{"formula": "GdLuCu2Se4", "sg": "P21/m", "xc": "r2SCAN+rVV10", "enthalpy of formation [eV per atom]": -1.37}
{"formula": "LaCu13", "sg": "Fm-3c, no. 226", "xc": "r2SCAN+rVV10", "enthalpy of formation [eV per atom]": -0.07}